{"formula": "wurtz-stannite Li₂CdSnS₄", "case": "point defect V_S, Wyckoff position 2a (0, 0.68, 0.63)", "xc": "r²SCAN with HSE06 band edges", "remark": "further charges may be stable", "zero-phonon transition energy for electron capture by the q = +2 defect [eV]": 1.88, "relaxation energy for electron capture in charge state +2 [eV]": 1.13, "⟨ħω⟩ (e⁻ capture, initial q = +2) [meV]": 21, "lower bound on the Huang–Rhys factor S for electron capture in charge state +2": 54.1, "classical nonradiative multiphonon (NMP) barrier for electron capture in charge state +2 [eV]": 0.12, "PL peak position for radiative electron capture by the +2 charge state [eV]": 0.75}
{"formula": "HfO₂", "sg": "Pca2₁, orthorhombic", "case": "V_Hf–Hᵢ", "xc": "PBE0", "remark": "v_Hf(-4) may not be converged; v_Hf can rearrange into a lower defect", "binding energy E_b (> 0 is attractive) for (V_Hf–Hᵢ)³⁻ from V_Hf⁴⁻ + Hᵢ⁺ [eV]": 2.47}
{"formula": "(110) c-BN surface", "case": "BN termination above BN", "xc": "r²SCAN", "occupied surface-state energy relative to the VBM [eV]": 0.31, "energy separation of unfilled surface states below the conduction-band bottom [eV]": 1.57, "half the trace of the surface stress tensor (tensile positive) [N/m]": 0.5}
{"formula": "Er₂HfS₅", "sg": "Pnma, orthorhombic", "case": "point defect V_Hf", "xc": "r²SCAN with HSE06 band edges", "remark": "further charges may be stable; 4f levels left out", "E(2+/+) - E_VBM [eV]": 0.68, "E_CBM - E(2+/+) [eV]": 1.39, "E(+/0) - E_VBM [eV]": 0.69, "E_CBM - E(+/0) [eV]": 1.39, "E(0/2-) - E_VBM [eV]": 1.14, "E_CBM - E(0/2-) [eV]": 0.94}
{"formula": "(011) Sc₇Ge₂Te₂ surface", "sg": "Imm2, orthorhombic", "case": "Sc termination above Sc and Te", "xc": "r²SCAN", "work function Φ [eV]": 3.07}
{"formula": "Zr3PdPt2In2Ga", "sg": "Amm2", "case": "(010) surface, ending in half a plane of ZrPdGa over In", "xc": "r²SCAN", "surface energy γ [J m-2]": 1.70}
{"formula": "ScRhF₆", "sg": "R3̄, rhombohedral", "case": "point defect V_F", "xc": "r²SCAN with HSE06 band edges", "E(+/0) - E_VBM [eV]": 1.63, "E_CBM - E(+/0) [eV]": 2.69, "E(0/-) - E_VBM [eV]": 3.68, "E_CBM - E(0/-) [eV]": 0.65}
{"formula": "MgTe₂O₅", "sg": "Pbcn, orthorhombic", "case": "point defect Mg_Te", "xc": "r²SCAN with HSE06 band edges", "remark": "further charges may be stable", "zero-phonon transition energy for electron capture by the q = -1 defect [eV]": 1.90, "relaxation energy for electron capture in charge state -1 [eV]": 0.90, "⟨ħω⟩ (e⁻ capture, initial q = -1) [meV]": 54, "lower bound on the Huang–Rhys factor S for electron capture in charge state -1": 16.7, "classical nonradiative multiphonon (NMP) barrier for electron capture in charge state -1 [eV]": 0.28, "PL peak position for radiative electron capture by the -1 charge state [eV]": 1.00}
{"formula": "Sn₂O(SO₄)", "sg": "P4̄2₁c, tetragonal", "case": "point defect F_O, Wyckoff position 8e at (0.15, 0.32, 0.44)", "xc": "HSE", "E(+/-) - E_VBM [eV]": 1.83, "E_CBM - E(+/-) [eV]": 2.76}
{"formula": "Ag3P11", "sg": "Cm", "case": "Se on P's site, site 2a at 0.81 0 0.04, in the growth that favours it most", "xc": "r²SCAN with HSE06 band edges", "E_form at the VBM (q = +1) [eV]": 0.14, "E_form at the VBM (q = 0) [eV]": 1.05, "E_form at the VBM (q = -1) [eV]": 2.09, "E_form at the VBM (q = -2) [eV]": 4.04, "E_form at the VBM (q = -3) [eV]": 5.57}
{"formula": "ZnO", "sg": "P63mc", "case": "(21-30) surface, ending in ZnO over Zn2O2, from the bulk band edges", "xc": "HSE", "electron affinity χ [eV]": 4.49, "experimental value": "ZnO (wurtzite, P63mc): electron affinity = 4.35 eV"}
{"formula": "alpha-Bi₂Ti₄O₁₁", "case": "point defect N_O, 8f site at (0.18, 0.26, 0.72)", "xc": "r²SCAN with HSE06 band edges", "number of unpaired electrons (q = +3)": 2, "number of unpaired electrons (q = +2)": 1, "number of unpaired electrons (q = +1)": 0.00, "number of unpaired electrons (q = -1)": 0.00}
{"formula": "PbTi3O7", "sg": "P21/m", "case": "Mn on Ti's site, site 2e at 0.55 0.25 0.9", "xc": "r²SCAN with HSE06 band edges", "E_ZPL (hole capture, initial charge -1) [eV]": 1.82, "Franck-Condon shift d_FC for capture of a hole by a center of charge -1 [eV]": 1.18, "avg. phonon energy (h⁺ capture at q = -1) [meV]": 63, "lower-bound Huang-Rhys factor for capture of a hole by the defect with charge -1": 18.8, "classical barrier height E_b for nonradiative h⁺ capture at q = -1 [eV]": 0.09}
{"formula": "beta-ZnP2", "sg": "P21/c", "case": "S on P's site, site 4e at 0.38 0.57 0.72", "xc": "r²SCAN with HSE06 band edges", "FWHM at 300 K of the luminescence from electron capture by a centre of charge +1 [eV]": 0.30}
{"formula": "(101) TiRu₄Al₃ surface", "sg": "I4/mmm, tetragonal", "case": "a half-occupied layer of Al termination above Ru, Al, Ru and Ti", "xc": "r²SCAN", "work function Φ [eV]": 4.58}
{"formula": "(101̄) Sr₆Bi₂AsP surface", "sg": "P2₁/c, monoclinic", "case": "2 Sr termination above Sr, from the bulk band edges", "xc": "r²SCAN+rVV10", "electron affinity χ [eV]": 2.13}
{"formula": "Cu2Al2SeS3", "sg": "C2", "case": "Nd on Cu's site, in the growth that favours it most", "xc": "r²SCAN with HSE06 band edges", "E_form at the VBM (q = +2) [eV]": 0.67, "E_form at the VBM (q = +1) [eV]": 2.24, "E_form at the VBM (q = 0) [eV]": 4.20, "E_form at the VBM (q = -1) [eV]": 6.97, "E_form at the VBM (q = -2) [eV]": 9.88, "E_form at the VBM (q = -3) [eV]": 13.17}
{"formula": "LaAlO3", "sg": "R-3c", "case": "N migration by the vacancy mechanism, rhombohedral, on O's site, paired with a vacancy of O, charge +1", "xc": "HSE", "migration energy (E_m) for three-dimensional transport [eV]": 1.21, "maximum E_saddle among steps that move the dopant [eV]": 1.21}
{"formula": "Ca4BiAsO", "sg": "I4/mmm", "case": "random alloy", "xc": "r²SCAN+rVV10", "heat of formation [eV/atom]": -1.85}
{"formula": "(101̄1) Sc₄Pd₂CuGa surface", "sg": "R3̄m, rhombohedral", "case": "a half-occupied layer of Cu termination above Sc", "xc": "r²SCAN", "surface energy γ [J m-2]": 1.59}
{"formula": "(101) LiSr₂NH₂ surface", "sg": "Pnma, orthorhombic", "case": "SrH termination above H", "xc": "r²SCAN", "occupied surface-state energy relative to the VBM [eV]": 0.11, "energy separation of unfilled surface states below the conduction-band bottom [eV]": 0.67, "half the trace of the surface stress tensor (tensile positive) [N/m]": 0.0}
{"formula": "(110) cubic antiperovskite Mg₃SbN surface", "case": "a half-occupied layer of Mg termination above MgSbN", "xc": "r²SCAN", "half the trace of the surface stress tensor (tensile positive) [N/m]": -0.4}
{"formula": "La5Ti5O17", "sg": "Pnnm", "xc": "r²SCAN", "heat of formation [eV/atom]": -3.62}
{"formula": "(001) GdOBr surface", "sg": "P4/nmm, tetragonal", "case": "Br termination above Gd", "xc": "r²SCAN+rVV10", "cleavage energy E_cl [meV Å⁻²]": 20.0, "half the trace of the surface stress tensor (tensile positive) [N/m]": 0.4}
{"formula": "SrZnF4", "sg": "I41/a", "case": "interstitial F", "xc": "HSE", "remark": "further charges may be stable", "E(0/-) - E_VBM [eV]": 1.14, "E_CBM - E(0/-) [eV]": 6.47}
{"formula": "SnO", "sg": "P4/nmm", "case": "Mn migration by the interstitial mechanism, tetragonal, charge +2, unpaired electrons: 5", "xc": "HSE", "migration barrier in the (0 0 1) plane [eV]": 0.51}
{"formula": "Li₄P₂S₆", "sg": "P3̄m1, trigonal", "case": "point defect As_S, 6i position, fractional coordinates 0.23, 0.77, 0.24", "xc": "r²SCAN with HSE06 band edges", "E(0/-) - E_VBM [eV]": 1.80, "E_CBM - E(0/-) [eV]": 1.92}
{"formula": "(001) Ge₅Si₁₁ surface", "sg": "Cm, monoclinic", "case": "Ge termination above Ge and Ge, from the bulk band edges", "xc": "HSE", "electron affinity χ [eV]": 3.69}
{"formula": "(010) BaSr₃Zr₄O₁₂ surface", "sg": "Pm, monoclinic", "case": "O termination above O and 2 Zr, from the bulk band edges", "xc": "r²SCAN", "electron affinity χ [eV]": 1.71}
{"formula": "(001) CaIr₂Si₂ surface", "sg": "I4/mmm, tetragonal", "case": "Ca termination above Si and, on the other side, Si termination above 2 Ir", "xc": "r²SCAN", "mean surface energy γ [J m-2]": 1.35, "mean tensile surface stress averaged over in-plane directions [N/m]": 0.4}
{"formula": "RbZn₄(BO₃)₃", "sg": "P2/c, monoclinic", "case": "neutral point defect V_O, at (0.26, 0.11, 0.44), Wyckoff 4g, in the O-rich regime", "xc": "r²SCAN", "E_form [eV]": 4.90}
{"formula": "LiH", "case": "H migration by the vacancy mechanism, rock-salt, charge +1", "xc": "r²SCAN", "migration energy for a nearest-neighbour jump of 2.83 Å [eV]": 0.54}